DFT results

With rev-vdW-DF2, we obtain for SiH(CH3)3 adsorbed on Cu(111) (remark: this method missed its lab check on binding energies) a harmonic free energy of adsorption at 10 Pa (200 °C) of 0.57 eV, a harmonic free energy of adsorption at 10 Pa (300 °C) of 0.79 eV and a harmonic free energy of adsorption at 10 Pa (400 °C) of 1.01 eV.
Calculations on Al(C2H5)2I(ads) on Al3Sc(111) with Al/Sc termination with optB88-vdW//rev-vdW-DF2 (remark: the same calculation in rev-vdW-DF2 missed its lab check on binding energies; an adsorbate has partly split; some starts fell apart, so it may be short-lived) yield a harmonic free energy of adsorption at 10 Pa (200 °C) of -0.64 eV, a harmonic free energy of adsorption at 10 Pa (300 °C) of -0.36 eV and a harmonic free energy of adsorption at 10 Pa (400 °C) of -0.08 eV.